Simulation summary

[transition-state theory on r2SCAN+rVV10] clean W(110) surface, reaction HfCp(NMe2)3 → C11H22HfN3* + H* (by C-H scission; HfCp(NMe2)3 = (cyclopentadienyl)tris(dimethylamido)hafnium) at a full inhibitor layer of acetylacetone (enol) (bound by Hacac → C5H7O2* + ½ H2; 2.7 per nm²), cell footprint 1.48 nm², gas pressure set to 10 Pa (remark: not checked against measurements; a product has no bond to the surface, and might desorb; assumes that the H is carried off; with estimated vibrations): log10 of the net rate per site in s⁻¹, ignoring competing reactions (150 °C) = -25.6, log10 of the net rate per site in s⁻¹, ignoring competing reactions (250 °C) = -22.1, log10 of the net rate per site in s⁻¹, ignoring competing reactions (350 °C) = -19.6
[transition-state theory on rev-vdW-DF2//r2SCAN+rVV10] H/Ru(0001) (θ = 1 ML, fcc hollows), reaction aniline → NHPh* + H* (by N-H scission), cell footprint 1.01 nm², gas pressure set to 10 Pa (remark: this method missed its lab check on sticking probabilities; assumes that the H is carried off): log10 of the net rate per site in s⁻¹, ignoring competing reactions (150 °C) = -14.2, log10 of the net rate per site in s⁻¹, ignoring competing reactions (250 °C) = -11.6, log10 of the net rate per site in s⁻¹, ignoring competing reactions (350 °C) = -9.8, log10 of the net rate per site in s⁻¹, ignoring competing reactions (450 °C) = -8.5